1. C2H2(ads) → 2 CH(ads) on Rh(111) with 11.9 preadsorbed O atoms per nm², cell cross-section 1.01 nm^2: rev-vdW-DF2 (remark: this method missed its lab check on clean surfaces' barriers; the layer rearranges into a higher form than its reference, and a lower one may exist; the clean surface's value is doubtful) energy of the transition state less that on the clean surface, both relative to the gas 2.06 eV
2. transfer of one hydrogen atom from (CH3)3CNH2* to the surface, leaving CH3C(CH2)(CH3)NH2*, on Ru(0001) initially covered with 1.9 EtCp groups/nm², cell cross-section 1.59 nm^2: RPBE//rev-vdW-DF2 (remark: the clean surface's cell may differ in width) energy of the transition state less that on the clean surface, both relative to the gas 0.54 eV